Simulation summary

formula & symmetry & system & theory & remark & result \\
\hline
Mg2S3Se2Sn3 & R-3m & on the lattice of Mg2Pb3S3Se2 & HSE06 & - & mean distance to the nearest neighbour 2.827 Å; mean distance from the Sn site to its 6 nearest neighbours 2.970 Å \\
OsSiZr & P-62m & on the lattice of ZrOsGe & r²SCAN & - & mean distance to the nearest neighbour 2.621 Å; mean distance from the Si site to its 9 nearest neighbours 2.683 Å \\
ordered Sc0.5Al0.5N & P-4m2 & +2% biaxial strain in the (001) plane, other dimensions held & r²SCAN & - & mean distance to the nearest neighbour 1.997 Å; shortest distance from Sc to its first shell of neighbours 2.107 Å; longest distance from Sc to its first shell of neighbours 2.107 Å \\
MoPt3 & Pmmn & +1.6% biaxial strain in the (100) plane, other dimensions held & r²SCAN & - & mean distance to the nearest neighbour 2.749 Å; shortest distance from Pt to its first shell of neighbours 2.739 Å; longest distance from Pt to its first shell of neighbours 2.904 Å \\
CoZnZr & Cmcm & +1.6% uniaxial strain along [001], other dimensions held & r²SCAN & - & mean distance to the nearest neighbour 2.576 Å; shortest distance from Zr to its first shell of neighbours 2.659 Å; longest distance from Zr to its first shell of neighbours 3.356 Å \\
LiMg2Zr2 & I4/mmm & - & r²SCAN & doubtful & mean distance to the nearest neighbour 3.051 Å; lattice constant c 21.35 Å \\
Ge2HfO8Si & Cmmm & on the lattice of HfTiGe2O8 & r²SCAN & - & mean distance to the nearest neighbour 1.884 Å; mean distance from the Si site to its 6 nearest neighbours 1.856 Å \\
Tl2NaIrF6 & Fm-3m & on the lattice of K2NaIrF6 & HSE06 & - & mean distance to the nearest neighbour 2.228 Å; mean distance from the Tl site to its 12 nearest neighbours 2.996 Å \\
ordered Ti0.5Zr0.5Ni & Amm2 & on the lattice of ScZrNi2 & r²SCAN & - & mean distance to the nearest neighbour 2.592 Å; mean distance from the Ti site to its 7 nearest neighbours 2.682 Å \\
AuIrTe2 & R-3m & - & HSE06 & - & mean distance to the nearest neighbour 2.604 Å; lattice constant a 4.018 Å; lattice constant c 23.23 Å; mean distance from the Te site to its 4 nearest neighbours 2.635 Å \\
inverse Heusler Mn2RuSn & F-43m & on the lattice of Mn2FeSn & r²SCAN & - & mean distance to the nearest neighbour 2.686 Å; mean distance from the Ru site to its 8 nearest neighbours 2.686 Å \\
Ga2Mg2Se5 & P-3m1 & on the lattice of Mg2Al2Se5 & r²SCAN+D3(BJ) & - & mean distance to the nearest neighbour 2.462 Å; mean distance from the Ga site to its 4 nearest neighbours 2.435 Å \\
Ir2RuW & P4/mmm & on the lattice of WRuNi2 & r²SCAN & - & mean distance to the nearest neighbour 2.570 Å; mean distance from the Ir site to its 12 nearest neighbours 2.605 Å \\
YAgPb2S4 & P2/m & on the lattice of YAgSn2S4 & r²SCAN & - & mean distance to the nearest neighbour 2.794 Å; mean distance from the Pb site to its 6 nearest neighbours 2.939 Å \\
MgZnIn & F-43m & on the lattice of MgAuIn & r²SCAN & - & mean distance to the nearest neighbour 2.794 Å; mean distance from the Zn site to its 8 nearest neighbours 2.794 Å \\
BiGaGe2 & I-42d & on the lattice of GaGe2Sb & r²SCAN & - & mean distance to the nearest neighbour 2.503 Å; mean distance from the Bi site to its 4 nearest neighbours 2.718 Å \\
Cu3Mo4Pt & Fmm2 & on the lattice of Mo4Ir3Pt & r²SCAN & - & mean distance to the nearest neighbour 2.661 Å; mean distance from the Cu site to its 12 nearest neighbours 2.753 Å \\
silver aluminum sulfide & P3m1 & -2.4% biaxial strain in the (11-20) plane, other dimensions held & HSE06 & - & mean distance to the nearest neighbour 2.362 Å; shortest distance from Al to its first shell of neighbours 2.334 Å; longest distance from Al to its first shell of neighbours 2.445 Å \\
RuTa5 & C2/m & +3% uniaxial strain along [010], other dimensions held & r²SCAN & - & mean distance to the nearest neighbour 2.807 Å; shortest distance from Ta to its first shell of neighbours 2.802 Å; longest distance from Ta to its first shell of neighbours 3.341 Å \\
ordered PtGe0.5Si0.5 & Fm-3m & on the lattice of Ru2GeSi & r²SCAN & - & mean distance to the nearest neighbour 2.568 Å; mean distance from the Pt site to its 8 nearest neighbours 2.568 Å \\
AcKSe2 & R-3m & on the lattice of AcTlSe2 & r²SCAN & - & mean distance to the nearest neighbour 3.197 Å; mean distance from the K site to its 6 nearest neighbours 3.398 Å \\
InNi6Sb & P-6m2 & on the lattice of Pd6InSb & r²SCAN & - & mean distance to the nearest neighbour 2.645 Å; mean distance from the Ni site to its 12 nearest neighbours 2.819 Å \\
AlCl6Cs2K & Fm-3m & on the lattice of Cs2KScCl6 & HSE06 & - & mean distance to the nearest neighbour 2.746 Å; mean distance from the Al site to its 6 nearest neighbours 2.354 Å \\
Al5P2As3 & I-4m2 & +2% biaxial strain in the (110) plane, other dimensions held & r²SCAN & - & mean distance to the nearest neighbour 2.451 Å; shortest distance from Al to its first shell of neighbours 2.423 Å; longest distance from Al to its first shell of neighbours 2.479 Å \\
Cu2NiPt & Pmmm & on the lattice of Ru2PtNi & PBEsol & - & mean distance to the nearest neighbour 2.565 Å; mean distance from the Cu site to its 12 nearest neighbours 2.646 Å \\
Hg2Se3TeZn2 & Pm & on the lattice of Cd2Zn2Se3Te & r²SCAN & - & mean distance to the nearest neighbour 2.523 Å; mean distance from the Hg site to its 4 nearest neighbours 2.672 Å \\
CdSeSn2Te2 & C2 & on the lattice of PbSn2Te2Se & r²SCAN & - & mean distance to the nearest neighbour 2.885 Å; mean distance from the Cd site to its 6 nearest neighbours 3.094 Å \\
LaPt2Al2 & P4/mmm & on the lattice of LaPt2Zn2 & r²SCAN & - & mean distance to the nearest neighbour 2.685 Å; mean distance from the Al site to its 4 nearest neighbours 2.545 Å \\
K3NaS4Ti & P-43m & on the lattice of NaAg3TiS4 & r²SCAN & - & mean distance to the nearest neighbour 2.472 Å; mean distance from the K site to its 4 nearest neighbours 2.536 Å \\
Ca2Ni & I4/mcm & on the lattice of Ca2Rh & PBEsol & - & mean distance to the nearest neighbour 2.974 Å; mean distance from the Ni site to its 10 nearest neighbours 2.995 Å \\
Al3Ga2PSb4 & R3m & +4.5% shear strain between [0001] and [11-20] & r²SCAN & - & mean distance to the nearest neighbour 2.560 Å; shortest distance from P to its first shell of neighbours 2.381 Å; longest distance from P to its first shell of neighbours 2.561 Å \\
GaPSSe3 & P1 & +1.5% biaxial strain in the (001) plane, other dimensions held & r²SCAN & - & mean distance to the nearest neighbour 2.184 Å; shortest distance from Se to its first shell of neighbours 2.219 Å; longest distance from Se to its first shell of neighbours 2.434 Å \\